At the DFT-r2SCAN level, Ru4Ba7O15Br2 in R-3m shows a Ba 5p PDOS per atom integrated over occupied states of 5.9, a barycentre of the filled part of the Ba 5p band referenced to the Fermi energy of -12.65 eV, a Ru 4d PDOS per atom integrated over occupied states of 5.7, a barycentre of the filled part of the Ru 4d band referenced to the Fermi energy of -4.54 eV, an O 2p PDOS per atom integrated over occupied states of 5.0 and a barycentre of the filled part of the O 2p band referenced to the Fermi energy of -3.92 eV.